At the optB88-vdW level, CaPb2Zr3O9 (P4mm) shows a hole effective mass (harmonic mean over directions) of 0.871 m_e.
At the PBEsol+D3(BJ) level, MgZn7S6Se2 (P3m1) shows a hole effective mass (harmonic mean over directions) of 0.392 m_e.
At the LDA level, a sheet of CdSn3O4 (uniaxially strained in-plane by +1%, normal to a shortest lattice vector) (remark: doubtful) shows a hole effective mass (harmonic mean over directions) of 3.275 m_e.
According to GFN1-xTB (tight binding), WMoSSe3 (P3m1) (remark: doubtful: it relaxed to a cell whose proportions differ from the given one's by over 8%) has a hole effective mass (harmonic mean over directions) of 0.685 m_e.
In the lab, InP (F-43m) at ambient pressure shows a hole mass of 0.64 m_e. According to LDA, InP (R-3m) (P = 12 GPa) (remark: doubtful: the gap is so narrow that the bands may be inverted) has a hole effective mass (harmonic mean over directions) of 0.216 m_e.
According to PBE, ordered Hf0.75Zr0.25O2 (Pmm2) (in the unit cell of Hf3TiO8) has a hole effective mass (harmonic mean over directions) of 1.221 m_e.
At the PBEsol level, Li5TaO5 (C2/m) (+1.6% strain applied along the [100] axis) (remark: doubtful) shows a hole effective mass (harmonic mean over directions) of 1.842 m_e.
At the LDA level, Ge2SbBiTe5 (P3m1) shows a hole effective mass (harmonic mean over directions) of 0.058 m_e.
According to PBEsol, GeSi2O6 (C2) (+0.8% strain applied along the [001] axis) (remark: doubtful) has a hole effective mass (harmonic mean over directions) of 3.485 m_e.
At the PBEsol level, A-Gd2O3 (under biaxial strain of -1% in the (0001) plane) shows a hole effective mass (harmonic mean over directions) of 1.031 m_e, a largest local spin magnetic moment μ_spin of 6.777 μ_B, a strain energy of 2.488 meV/atom and an average of the two in-plane principal stresses (tension taken as positive) of -2.886 GPa.
At the LDA level, ordered Cd0.8Hg0.2Te (Imm2) (+1.5% strain applied along the [100] axis) shows a hole effective mass (harmonic mean over directions) of 0.093 m_e, a strain energy of 0.921 meV/atom and a uniaxial tensile stress (negative in compression) of 0.593 GPa.
At the PBE level, ScInAl2N4 (P4/mmm) (remark: doubtful) shows a hole effective mass (harmonic mean over directions) of 0.481 m_e.
At the PBEsol level, MgCdZn3Se5 (R3m) (in the unit cell of MgCdZn3S5) shows a hole effective mass (harmonic mean over directions) of 0.371 m_e.
At the rev-vdW-DF2 level, ZrSn2S6 (C2/m) (under biaxial strain of -0.75% in the (001) plane) shows a hole effective mass (harmonic mean over directions) of 0.992 m_e, a strain energy of 1.255 meV/atom and an average of the two in-plane principal stresses (tension taken as positive) of -1.061 GPa.
According to PBEsol, cubic BaTiO3 (Pm-3m) (-3.6% uniaxial strain along [110]) (remark: doubtful) has a hole effective mass (harmonic mean over directions) of 0.564 m_e.
According to PBE, SnPtS4 (Imma) (shear strain of +3% between the [100] and [010] directions) has a hole effective mass (harmonic mean over directions) of 0.693 m_e.